Calculated properties

r²SCAN run on non-crystalline InGaZnO4, Zn atom (bonded to 4 O; 2.78 Å from the defect) at an O vacancy (charge 0; the missing O was bonded to 2 In and 2 Zn; nearest metals In at 1.4 Å, Zn at 1.8 Å, In at 2.4 Å, Zn at 2.8 Å and In at 3.8 Å) (remark: such values missed their lab check; a learned potential made the glass) finished: ⁶⁷Zn quadrupole coupling constant (C_Q) = 28.7 MHz, asymmetry ηQ of the quadrupole coupling tensor = 0.56